Calculated properties

Crystal; Symmetry; System; Theory; Result
cubic PdSi₆₄; P-43m; interstitial chlorine (Clᵢ); the study of a defect (r2SCAN, against HSE06's band edges); "E_f(defect) at EF = (EV + EC)/2 for the most favorable chemical potentials 3.36 eV; interstitial formation energy at mid-gap (elemental reference) 1.55 eV"
monoclinic Ba₂SnTe₃; C2/c; -; r2SCAN+rVV10; "Wulff shape elongation 1.05; flatness of the Wulff construction 1.11; area fraction of the dominant facet family in the Wulff shape 37 %; mean surface energy of the equilibrium morphology 0.35 J/m^2; formation energy ΔEf for a 5 nm crystallite -1.333 eV per atom; Wulff shape sphericity Ψ 0.866"
monoclinic La₂MnTiO₆; P2₁/c; -; r2SCAN+U; "ρ 6.19 g/cc; energy relative to the most stable decomposition products -24 meV atom⁻¹"
cubic Al₃₂AsN₃₁; P-43m; -; HSE06; calculated energy gap 3.04 eV